Simulation summary

Cu2AuTaTe4 [P-42m], carriers: holes by a thermal average over PBEsol's bands (fitted to HSE06's, with spin-orbit coupling) -> conductivity effective mass of holes from the HSE06 band structure 0.391 m_0
YBeSi [P6_3/mmc] by DFT (PBEsol) -> electrical resistivity at 300 K 15.2 μΩ·cm